Calculated properties

crystal; system; method; remark; result
the gas-phase reaction Al(OiPr)3 → AlH(OiPr)2 + Me2CO; -; ωB97M-V//PBE0-D3(BJ); "not checked against measurements; the saddle lies below the separated products"; "activation enthalpy at 298 K (one step) 143.6 kJ/mol; Gibbs energy of activation at 298 K and 1 bar (one step) 138 kJ/mol; Gibbs energy of activation at 500 K and 1 bar (one step) 133 kJ/mol; Gibbs energy of activation at 700 K and 1 bar (one step) 128 kJ/mol"
an isolated pair of neutral Sn atoms; lowest electronic state found, head-on collision, by centre-of-mass energy; scalar-relativistic LDA; not checked against measurements; "distance of closest approach (at 1 eV) 1.978 Å; distance of closest approach (at 3 eV) 1.890 Å; distance of closest approach (at 10 eV) 1.713 Å; distance of closest approach (at 30 eV) 1.492 Å; distance of closest approach (at 100 eV) 1.226 Å; distance of closest approach (at 300 eV) 0.987 Å"
reaction Mo((CH3)3CN)2(N(CH3)2)2(g) + NH3(g) → Mo(s) + 5 HCN(g) + 7 CH4(g); -; rev-vdW-DF2; this method missed its lab check, putting depositions too far uphill; "electronic reaction energy 5.53 eV; reaction free energy with each gas at 1 bar (200 °C) -2.44 eV; reaction free energy with each gas at 1 bar (300 °C) -3.90 eV; reaction free energy with each gas at 1 bar (400 °C) -5.36 eV"
(2×1) Si(100) with H on every dimer atom, one each; etch step (*Si)2(*SiH)SiH + MeOH(g) → (*Si)2(*SiH)Si(OCH3) + H2(g) (MeOH replacing H), lateral cell area of 1.18 nm²; r2SCAN+rVV10; -; "Si-O distance at the transition state (a bond that the reaction forms) 1.87 Å; H-H distance at the transition state (a bond that the reaction forms) 1.16 Å; O-H distance at the transition state (a bond that the reaction breaks) 1.12 Å; Si-H distance at the transition state (a bond that the reaction breaks) 1.79 Å; lower bound on the transition state's imaginary frequency 1075 cm-1"